When ZrPtAl [P-62c] (at the r2SCAN equilibrium geometry) is calculated with LAK, the a-axis ρ₀λ figure of merit in the constant-mean-free-path approximation is 43.6 ×10⁻¹⁶ Ω m², the ρ₀λ product along c (constant mean free path approximation) is 13.0 ×10⁻¹⁶ Ω m² and the resistivity × mean free path (constant MFP, based on direction-averaged conductivity) is 24.4 ×10⁻¹⁶ Ω m².

When tetragonal ZrO2 in P42/nmc with La at 3.12% and Al at 3.12% of the cation sites and O vacancies at 1.56% of the O sites for charge neutrality (fully relaxed, single Zr30LaAlO63 SQS) is calculated with DFT (LDA) (remark: not checked against measurements), the min(apc, bpc, cpc) is 5.056 Å, the intermediate pseudocubic lattice constant is 5.063 Å and the longest pseudocubic lattice constant is 5.076 Å.

We ran r2SCAN+rVV10 on the reaction Si-O + H2O → Si-OH + H-O of one molecule with one Si-O bond in amorphous-phase MgSiO3 (one representative site, d(Si–O) = 1.62 Å, ∠Si–O–Si = 122°, attacked Si bound to 4 O, leaving O to 2 Si) (remark: a learned potential made the glass; other bonds change too) and found that its zero-point shift in the energy of the molecular precursor state at the bond (free gas and empty glass as reference) is 0.14 eV.

We ran CCSD(T)//PBE0-D3(BJ) on the gas-phase reaction MoOBr4 + H2 → Mo(O)HBr3 + HBr (remark: not checked against measurements) and found that its reaction enthalpy at 298 K is 34.4 kJ mol⁻¹.

When the aqueous equilibrium [Zn(H2O)6]²⁺ + C2H4O7P2⁴⁻ ⇌ [Zn(C2H4O7P2)(H2O)4]²⁻ + 2 H2O (ligand, in any protonation state: 1-hydroxyethane-1,1-diphosphonate) is calculated with r2SCAN-D4/SMD//B3LYP-D4 with 12 explicit outer waters (remark: the same calculation in ωB97M-V/SMD missed its lab check; the method's mean absolute error on like measurements is 1.9 log units), the log10 of the complex formation constant at 25 °C is 16.7.

When the reaction MoCl5 → MoCl4* + Cl* at a full inhibitor layer of bis(dimethylamino)dimethylsilane (bound by SiMe2(NMe2)2 + H* → SiC4H12N* + C2H7N; 2.0 per nm²) on a-TiO2 (4.1 OH/nm²) (1.46 nm² supercell) is calculated with r2SCAN+rVV10 (remark: one patch of a glass that a learned potential made), the Bader charge of the reacting Ti atom at the transition state is 2.27 e, the Bader charge of the reacting O atom at the transition state is -1.24 e, the Bader charge of the reacting Mo atom at the transition state is 2.11 e and the Bader charge of the reacting Cl atom at the transition state is -0.56 e.

We ran DFT-r2SCAN on an O atom (bonded to 2 In and 1 Ga; 3.64 Å from the defect) at an O vacancy (charge +2; the missing O was bonded to 2 In and 1 Ga; nearest metals Ga at 2.1 Å, In at 2.4 Å, In at 2.8 Å, Ga at 3.5 Å and In at 3.8 Å) in melt-quenched amorphous InGaZnO4 (quench rate 270 K/ps) (remark: not checked against measurements; a learned potential made the glass; includes a lasting rearrangement of the glass; without the cell's charged background, about 0.2 eV higher per unit of positive charge; with the core hole its sign may differ) and found that its initial-state ΔBE(O 1s) vs. the O mean in the defect-free film is -0.13 eV and its O 1s binding energy shift in the initial-state approximation, relative to the same atom without the defect is -0.02 eV.

We ran r2SCAN on r2SCAN+rVV10 geometries on a surface Mg atom (bonded to 5 O, and to Cl of the adsorbate; 0.3 Å above the adsorbate-free surface's top heavy atom) beside reacted SiMe3Cl (split into C3H9Si (on O) and Cl (on Mg)) on bare MgO(100) (coverage 0.71 per nm²) (remark: other products may be lower) and found that its Bader charge on Mg in the ground state is 1.68 e and its Q_Bader of Mg (final state, incl. core-hole charge) is 2.25 e.